Computed values

With SevenNet-0 (machine-learned potential), we obtain for BaSrTiZrO₆ (space group Pmmm) a volume of 13.9 Å³ per atom.